Calculated properties

Task: estimate the r2SCAN+U result for SrAg₂NiF₆ (P2₁/c).
Answer: m_e* along b 0.50 m₀, conduction-band effective mass at 14° from the a axis 0.51 m₀ and conduction-band effective mass at 14° from the normal to the (001) plane 0.53 m₀

Task: estimate the r2SCAN result for AuSb(PO₄)₂ (C2/m).
Answer: m_e* along b 0.48 m₀, electron effective mass at 2° from [101] 0.52 m₀ and [10−1]-direction electron mass 2.0 m₀

Q: What does r2SCAN+U give for Tl₃WF₆ (C2/m)?
A: The electron effective mass m* along a direction tilted 2° from the reciprocal axis a* is 0.49 m₀, the m_e* along b is 0.58 m₀ and the effective electron mass at 2° to the c direction is 0.80 m₀.

Task: estimate the r2SCAN result for RaFe₂S₄ (I4/m).
Answer: m_n* parallel to the (001) plane 3.7 m₀ and c-axis electron effective mass 2.9 m₀

Q: What does r2SCAN give for CsK₄ReO₆ (C2/m)?
A: The electron effective mass at 8° from [10−1] is 1.1 m₀, the electron effective mass at 7° from [101] is 1.5 m₀ and the m_e* along b is 2.9 m₀.

Task: estimate the r2SCAN+U+rVV10 result for CsK₂MnCl₅ (I4/mcm).
Answer: m_n* parallel to the (001) plane 34 m₀

Q: What does r2SCAN+rVV10 give for Tl2AgCaBr5 (Cmc21)?
A: The effective mass of electrons along the crystallographic a axis is 0.39 m₀, the c-axis electron effective mass is 0.51 m₀ and the m_e* along b is 14 m₀.

Q: What does r2SCAN+rVV10 give for C₆H₄Cl₂N₂Ni (Pnma)?
A: The m_e* along b is 1.4 m₀ and the effective mass of electrons along the crystallographic a axis is 14 m₀.

Task: estimate the r2SCAN result for KFeScS₃ (P2₁/m).
Answer: [101]-direction electron mass 8.2 m₀ and m_e* along b 29 m₀

Q: What does r2SCAN+rVV10 give for Cs3Hg2Cl7 (I4/mmm)?
A: The m_n* parallel to the (001) plane is 0.33 m₀ and the c-axis electron effective mass is 1.6 m₀.

Q: What does r2SCAN+rVV10 give for TbMgInCl₆ (P-31c)?
A: The m_n* parallel to the (001) plane is 2.4 m₀ and the c-axis electron effective mass is 2.4 m₀.

Q: What does r2SCAN give for alpha-MgH2 (P42/mnm)?
A: The m_n* parallel to the (001) plane is 0.52 m₀ and the c-axis electron effective mass is 0.50 m₀.

Q: What does r2SCAN+rVV10 give for BaTeCl₆ (C2/m)?
A: The electron effective mass at 14° from [101] is 0.38 m₀, the m_e* along b is 0.60 m₀ and the [10−1]-direction electron mass is 1.1 m₀.

Q: What does r2SCAN give for TlZnScF₆ (Imma)?
A: The m_e* along b is 0.80 m₀, the effective mass of electrons along the crystallographic a axis is 2.7 m₀ and the c-axis electron effective mass is 6.9 m₀.

Task: estimate the r2SCAN result for Ca₂CePuN₄ (P2/m).
Answer: m_e* along b 5.9 m₀, conduction-band effective mass at 8° from the normal to the (001) plane 8.2 m₀ and conduction-band effective mass at 8° from the a axis 12 m₀

Q: What does r2SCAN+rVV10 give for Ho₃NTe₃ (P2₁/c)?
A: The electron effective mass perpendicular to the ab plane is 0.69 m₀, the m_e* along b is 1.6 m₀ and the effective mass of electrons along the crystallographic a axis is 1.6 m₀.

Task: estimate the r2SCAN result for Cs₂CuPdO₄ (Amm2).
Answer: m_e* along b 11 m₀

Task: estimate the r2SCAN result for BaBiBS₄ (C2/m).
Answer: m_e* along b 0.21 m₀, electron effective mass m* along a direction tilted 30° from the reciprocal axis a* 29 m₀ and effective electron mass at 30° to the c direction 36 m₀

Q: What does r2SCAN give for Na₂Cd(SeO₄)₂·2H₂O (P2₁/c)?
A: The effective electron mass at 2° to the c direction is 0.45 m₀, the m_e* along b is 0.51 m₀ and the electron effective mass m* along a direction tilted 2° from the reciprocal axis a* is 0.54 m₀.

Q: What does r2SCAN give for CdBeSe₂ (Pna2₁)?
A: The c-axis electron effective mass is 0.18 m₀, the m_e* along b is 0.19 m₀ and the effective mass of electrons along the crystallographic a axis is 0.24 m₀.

Task: estimate the r2SCAN+U result for GdBiCr2O8 (Imm2).
Answer: c-axis electron effective mass 1.8 m₀, effective mass of electrons along the crystallographic a axis 3.4 m₀ and m_e* along b 4.9 m₀

Q: What does r2SCAN give for Ag₁₀Si₄O₁₃ (P-1)?
A: The conduction-band effective mass at 11° from the normal to the (001) plane is 0.45 m₀, the electron effective mass at 9° from [1−10] is 0.55 m₀ and the electron effective mass at 8° from [110] is 0.60 m₀.

Q: What does r2SCAN+rVV10 give for Cs2PuI2Cl4 (I4/mmm)?
A: The c-axis electron effective mass is 2.0 m₀.

Q: What does r2SCAN give for Ag₂VF₇ (C2/c)?
A: The electron effective mass perpendicular to the bc plane is 18 m₀.

Task: estimate the r2SCAN+rVV10 result for BaTlBi (P3m1).
Answer: m_n* parallel to the (001) plane 0.19 m₀ and c-axis electron effective mass 0.57 m₀

Q: What does r2SCAN+rVV10 give for PbAc₂Br₈ (C2/m)?
A: The m_e* along b is 0.57 m₀, the conduction-band effective mass at 8° from the normal to the (001) plane is 2.8 m₀ and the conduction-band effective mass at 8° from the a axis is 8.9 m₀.

Task: estimate the r2SCAN+rVV10 result for BaBi₂SnS₆ (R3).
Answer: m_n* parallel to the (001) plane 1.2 m₀ and c-axis electron effective mass 1.1 m₀

Task: estimate the r2SCAN+U result for CsKWF6 (P-31c).
Answer: c-axis electron effective mass 45 m₀

Q: What does r2SCAN+rVV10 give for CuPdCl₆ (C2/m)?
A: The electron effective mass at 2° from [101] is 2.2 m₀, the m_e* along b is 7.8 m₀ and the electron effective mass at 2° from [10−1] is 29 m₀.

Q: What does r2SCAN+rVV10 give for C15H15NO3 (P21)?
A: The m_e* along b is 7.2 m₀ and the effective mass of electrons along the crystallographic a axis is 16 m₀.

Q: What does r2SCAN+U give for In₃WO₇ (P1)?
A: The electron effective mass at 9° from [1−1−1] is 0.41 m₀, the electron effective mass at 13° from [1−11] is 0.42 m₀ and the electron effective mass at 11° from [110] is 0.45 m₀.

Q: What does r2SCAN+U give for (NH₄)₂NaVF₆ (C2/m)?
A: The m_e* along b is 12 m₀ and the c-axis electron effective mass is 18 m₀.